Computed values

At the LDA level, IrCuAl2 [P4/mmm] shows an elastic constant C13 of 162.7 GPa, an elastic constant C33 of 233.8 GPa, an elastic constant C44 of 121.5 GPa, a Poisson's ratio (Hill average) of 0.307, a longitudinal speed of sound in a polycrystal of 5.522 km/s and a transverse speed of sound in a polycrystal of 2.915 km/s.